At the r2SCAN level, NiRh₅In₆ [P2/m] shows a unscreened plasma energy of free electrons of 5.03 eV, a least unscreened plasma energy over polarisations of 4.29 eV, a lowest plasmon of 11.80 eV, a plasmonic quality −ε1/ε2 at 633 nm of 0.08, a sunlight absorbed by an opaque piece of 44 % and a daylight through a 10 nm film of 34 %.
At the r2SCAN level, CaYZnGa [F-43m] shows a unscreened plasma energy of free electrons of 4.20 eV, a lowest plasmon of 12.65 eV, a sunlight absorbed by an opaque piece of 40 %, a daylight through a 10 nm film of 19 % and a mean interband ε2 from 800 to 2500 nm of 34.
According to r2SCAN, Zr₄Zn [I4/m] has a unscreened plasma energy of free electrons of 3.28 eV, a lowest plasmon of 15.58 eV, a plasmonic quality −ε1/ε2 at 633 nm of 0.13, a sunlight absorbed by an opaque piece of 36 %, a daylight through a 10 nm film of 18 % and a width of hyperbolic range of 0.00 eV.
At the r2SCAN level, NbVGa₂ [P4/mmm] shows a unscreened plasma energy of free electrons of 4.40 eV, a least unscreened plasma energy over polarisations of 3.55 eV, a lowest plasmon of 15.84 eV, a plasmonic quality −ε1/ε2 at 633 nm of 0.35, a sunlight absorbed by an opaque piece of 40 % and a daylight through a 10 nm film of 29 %.
At the r2SCAN level, SrPd₂GeSi [P4/nmm] shows a unscreened plasma energy of free electrons of 5.07 eV, a least unscreened plasma energy over polarisations of 3.25 eV, a lowest plasmon of 13.05 eV, a plasmonic quality −ε1/ε2 at 633 nm of 1.2, a sunlight absorbed by an opaque piece of 30 % and a daylight through a 10 nm film of 42 %.
At the r2SCAN level, Ca₂Pd₃ZnSi₄ [P-4m2] shows a unscreened plasma energy of free electrons of 5.42 eV, a least unscreened plasma energy over polarisations of 4.37 eV, a lowest plasmon of 15.40 eV, a plasmonic quality −ε1/ε2 at 633 nm of 0.88, a sunlight absorbed by an opaque piece of 34 % and a daylight through a 10 nm film of 41 %.
According to r2SCAN, InGa₃Sn₂ [Cmcm] has a unscreened plasma energy of free electrons of 8.11 eV, a least unscreened plasma energy over polarisations of 6.72 eV, a lowest plasmon of 12.92 eV, a plasmonic quality −ε1/ε2 at 633 nm of 1.2, a sunlight absorbed by an opaque piece of 16 % and a daylight through a 10 nm film of 14 %.
According to r2SCAN, SrZnGa₂Al [I-4m2] has a unscreened plasma energy of free electrons of 4.90 eV, a least unscreened plasma energy over polarisations of 3.33 eV, a lowest plasmon of 12.90 eV, a sunlight absorbed by an opaque piece of 44 %, a daylight through a 10 nm film of 16 % and a width of hyperbolic range of 0.00 eV.
According to r2SCAN, Sc2Ni3IrGe4 [P-4m2] has a unscreened plasma energy of free electrons of 4.37 eV, a least unscreened plasma energy over polarisations of 4.29 eV, a lowest plasmon of 18.03 eV, a sunlight absorbed by an opaque piece of 44 %, a daylight through a 10 nm film of 25 % and a width of hyperbolic range of 0.00 eV.
At the r2SCAN level, MgIr4ZnGa2 [P4/mmm] shows a unscreened plasma energy of free electrons of 6.67 eV, a least unscreened plasma energy over polarisations of 6.53 eV, a lowest plasmon of 19.98 eV, a sunlight absorbed by an opaque piece of 40 %, a daylight through a 10 nm film of 33 % and a width of hyperbolic range of 0.00 eV.
According to r2SCAN+U, CuMn₂O₆ [P-31m] has a unscreened plasma energy of free electrons of 1.48 eV, a lowest plasmon of 9.55 eV, a sunlight absorbed by an opaque piece of 68 %, a daylight through a 10 nm film of 52 % and a mean interband ε2 from 800 to 2500 nm of 8.9.
According to r2SCAN, W₈Ru [I4/mmm] has a unscreened plasma energy of free electrons of 5.71 eV, a least unscreened plasma energy over polarisations of 5.45 eV, a lowest plasmon of 10.48 eV, a sunlight absorbed by an opaque piece of 35 %, a daylight through a 10 nm film of 19 % and a width of hyperbolic range of 0.00 eV.
At the r2SCAN level, Mg₂Al₃Sn [R-3m] shows a unscreened plasma energy of free electrons of 7.54 eV, a least unscreened plasma energy over polarisations of 7.11 eV, a lowest plasmon of 13.69 eV, a plasmonic quality −ε1/ε2 at 633 nm of 0.88, a sunlight absorbed by an opaque piece of 19 % and a daylight through a 10 nm film of 10 %.
At the r2SCAN level, Ca₅AgZn₄ [P4/mmm] shows a unscreened plasma energy of free electrons of 5.77 eV, a least unscreened plasma energy over polarisations of 5.53 eV, a lowest plasmon of 7.21 eV, a plasmonic quality −ε1/ε2 at 633 nm of 0.68, a sunlight absorbed by an opaque piece of 29 % and a daylight through a 10 nm film of 46 %.
According to r2SCAN, La₂CoZnIn [P4/mmm] has a unscreened plasma energy of free electrons of 3.89 eV, a least unscreened plasma energy over polarisations of 3.62 eV, a lowest plasmon of 11.76 eV, a plasmonic quality −ε1/ε2 at 633 nm of 0.32, a sunlight absorbed by an opaque piece of 38 % and a daylight through a 10 nm film of 29 %.
According to r2SCAN, SmZn₂Al₂ [I4/mmm] has a unscreened plasma energy of free electrons of 4.89 eV, a least unscreened plasma energy over polarisations of 3.79 eV, a lowest plasmon of 13.87 eV, a sunlight absorbed by an opaque piece of 40 %, a daylight through a 10 nm film of 19 % and a width of hyperbolic range of 0.00 eV.
According to r2SCAN, HfZr₅In₂ [Pbam] has a unscreened plasma energy of free electrons of 3.50 eV, a lowest plasmon of 15.92 eV, a plasmonic quality −ε1/ε2 at 633 nm of 0.14, a sunlight absorbed by an opaque piece of 38 %, a daylight through a 10 nm film of 22 % and a width of hyperbolic range of 0.00 eV.
According to r2SCAN, Y₂MnCuC [P4/mmm] has a unscreened plasma energy of free electrons of 2.92 eV, a least unscreened plasma energy over polarisations of 2.82 eV, a lowest plasmon of 13.62 eV, a sunlight absorbed by an opaque piece of 51 %, a daylight through a 10 nm film of 33 % and a width of hyperbolic range of 0.00 eV.
According to r2SCAN, YCu₆O₈Br [Fm-3m] has a unscreened plasma energy of free electrons of 1.29 eV, a lowest plasmon of 12.59 eV, a sunlight absorbed by an opaque piece of 72 %, a daylight through a 10 nm film of 57 % and a mean interband ε2 from 800 to 2500 nm of 7.6.
At the r2SCAN level, MgHf3Zr2N6 [C2/m] shows a unscreened plasma energy of free electrons of 4.28 eV, a least unscreened plasma energy over polarisations of 3.37 eV, a lowest plasmon of 2.82 eV, a width of clear window above plasmon of 0.00 eV, a plasmonic quality −ε1/ε2 at 633 nm of 1.6 and a sunlight absorbed by an opaque piece of 32 %.
At the r2SCAN level, Fe₃Co₄Ge₂ [P-3m1] shows a unscreened plasma energy of free electrons of 5.66 eV, a least unscreened plasma energy over polarisations of 5.29 eV, a sunlight absorbed by an opaque piece of 41 %, a daylight through a 10 nm film of 21 % and a mean interband ε2 from 800 to 2500 nm of 20.
According to r2SCAN, CaAuInGa [Cmc2₁] has a unscreened plasma energy of free electrons of 4.70 eV, a least unscreened plasma energy over polarisations of 4.34 eV, a lowest plasmon of 11.88 eV, a plasmonic quality −ε1/ε2 at 633 nm of 0.13, a sunlight absorbed by an opaque piece of 39 % and a daylight through a 10 nm film of 23 %.
According to r2SCAN, Y₂RuSnSi [C2/m] has a unscreened plasma energy of free electrons of 2.22 eV, a least unscreened plasma energy over polarisations of 1.71 eV, a lowest plasmon of 15.53 eV, a sunlight absorbed by an opaque piece of 53 %, a daylight through a 10 nm film of 29 % and a width of hyperbolic range of 0.00 eV.
According to r2SCAN, Nb₂CS MAX phase has a unscreened plasma energy of free electrons of 4.95 eV, a least unscreened plasma energy over polarisations of 2.87 eV, a lowest plasmon of 22.66 eV, a plasmonic quality −ε1/ε2 at 633 nm of 0.78, a sunlight absorbed by an opaque piece of 35 % and a daylight through a 10 nm film of 37 %.
According to r2SCAN, MnCo₂ [P-3m1] has a unscreened plasma energy of free electrons of 6.25 eV, a lowest plasmon of 15.58 eV, a plasmonic quality −ε1/ε2 at 633 nm of 0.25, a sunlight absorbed by an opaque piece of 35 %, a daylight through a 10 nm film of 25 % and a width of hyperbolic range of 0.00 eV.
At the r2SCAN level, CoInSb [F-43m] shows a unscreened plasma energy of free electrons of 3.65 eV, a lowest plasmon of 14.60 eV, a sunlight absorbed by an opaque piece of 46 %, a daylight through a 10 nm film of 22 % and a mean interband ε2 from 800 to 2500 nm of 28.
According to r2SCAN, MgNi₃Sn₃ [R-3] has a unscreened plasma energy of free electrons of 4.45 eV, a least unscreened plasma energy over polarisations of 4.35 eV, a lowest plasmon of 14.23 eV, a sunlight absorbed by an opaque piece of 46 %, a daylight through a 10 nm film of 22 % and a width of hyperbolic range of 0.00 eV.
According to r2SCAN, Sc5As4S [I4/m] has a unscreened plasma energy of free electrons of 3.53 eV, a lowest plasmon of 0.90 eV, a width of clear window above plasmon of 0.00 eV, a sunlight absorbed by an opaque piece of 60 %, a daylight through a 10 nm film of 36 % and a width of hyperbolic range of 0.00 eV.
At the r2SCAN level, SrTiGe3 [P63/mmc] shows a unscreened plasma energy of free electrons of 2.19 eV, a least unscreened plasma energy over polarisations of 2.09 eV, a lowest plasmon of 15.19 eV, a sunlight absorbed by an opaque piece of 48 %, a daylight through a 10 nm film of 24 % and a width of hyperbolic range of 0.00 eV.
At the r2SCAN level, LuNi₄Cd [F-43m] shows a unscreened plasma energy of free electrons of 3.82 eV, a lowest plasmon of 8.97 eV, a plasmonic quality −ε1/ε2 at 633 nm of 0.67, a sunlight absorbed by an opaque piece of 37 %, a daylight through a 10 nm film of 31 % and a mean interband ε2 from 800 to 2500 nm of 53.
According to r2SCAN, Zr6PtC4 [Cmcm] has a unscreened plasma energy of free electrons of 2.88 eV, a least unscreened plasma energy over polarisations of 1.66 eV, a lowest plasmon of 16.10 eV, a sunlight absorbed by an opaque piece of 48 %, a daylight through a 10 nm film of 35 % and a width of hyperbolic range of 0.00 eV.
According to r2SCAN, Ca₂Ni₃RuSi₄ [P-4m2] has a unscreened plasma energy of free electrons of 4.23 eV, a least unscreened plasma energy over polarisations of 3.34 eV, a lowest plasmon of 17.31 eV, a plasmonic quality −ε1/ε2 at 633 nm of 0.39, a sunlight absorbed by an opaque piece of 40 % and a daylight through a 10 nm film of 30 %.